At the DFT (LDA) level, In2GaNAs2 in Imm2, no. 44 (remark: without LO-TO splitting) shows an ω_max(Γ) of 504 1/cm.
At the MACE-MPA-0 (machine-learned potential) level, La2FeTiO6 in Fm-3m, no. 225 (remark: without LO-TO splitting) shows an ω_max(Γ) of 664 1/cm.
According to MACE-MPA-0 (machine-learned potential), BaCaCu2Se4 in P4/mmm, no. 123 (remark: without LO-TO splitting) has an ω_max(Γ) of 199 1/cm.
At the DFT (PBEsol) level, Be4TeO7 in F-43m (at 12 GPa) (remark: without LO-TO splitting) shows an ω_max(Γ) of 1013 1/cm.